- substitutional Al on Si sites at the (114)[1-10] symmetric tilt grain boundary of C11b-WSi₂, substituted for Si where the boundary is most open, one solute atom per 0.82 nm² of grain boundary: r2SCAN (remark: not checked against measurements) segregation energy E_seg (zero: solute substituting in bulk WSi₂, negative: bound) 0.13 eV